AsIn₂P in I-42d, no. 122, neutral phosphorus-on-indium antisite defect (P(In)), 32-atom supercell, elemental reference states
functional: DFT-PBEsol
formation energy E_f: 2.1 eV

TlPbI3 in Cmcm, neutral I vacancy (site 2 of 2), 30-atom cell, from the pure elements
functional: DFT-PBEsol
formation energy E_f: 2.5 eV

In3GaTeSe3 in P3m1, neutral Se vacancy (site 3 of 3), 32-atom cell, from the pure elements
functional: r2SCAN+D4
remark: doubtful: it includes the strain energy of another functional's geometry
formation energy E_f: 2.7 eV

wurtzite GeSi in P6₃mc, no. 186, neutral silicon-on-germanium antisite defect (Si(Ge)), 48-atom supercell, Ge-rich conditions
functional: DFT-PBEsol
remark: doubtful: it includes the strain energy of another functional's geometry
formation energy E_f: -0.1 eV